DFT results

Q: What does PBEsol give for CdZnSnO4 [Imma] (-1.5% uniaxial strain along [100])?
A: The calculated band gap is 0.45 eV.